Computed values

AlTi2GeSbTe (space group P-4m2) | DFT (r2SCAN) | net magnetic moment μ: 0.00 μB/atom
Pt6Cu2Zn (space group P-31m) | DFT (r2SCAN) | theoretical density: 17.54 g cm⁻³ | energy above the lowest-energy combination of other phases: 25 meV/atom | cohesive energy of the solid: 5.05 eV per atom | density of states at the Fermi level: 0.70 per eV per atom